| crystal | system | functional | remark | (+1/0) charge transition level above the VBM of InP [eV] | depth of the (+1/0) level below the InP conduction band minimum [eV] | ε(+1/0) − E_VBM, a-HfO₂ [eV] | thermodynamic transition level (+1/0), energy below the conduction band minimum of amorphous HfO₂ [eV] |
|---|---|---|---|---|---|---|---|
| O vacancy near the HfO₂/In-terminated InP(001) interface | 2.1 Å into the amorphous HfO2 from interface 1, the upper cation-terminated (001) face of InP against HfO2, at a site bonded to 3 Hf | DFT-HSE06 | one site in one model; a metastable level; includes a wider rearrangement of the stack; the carrier is trapped on other atoms nearby; not converged with the cell's size; this method missed its lab check | 0.69 | 0.63 | 2.41 | 3.14 |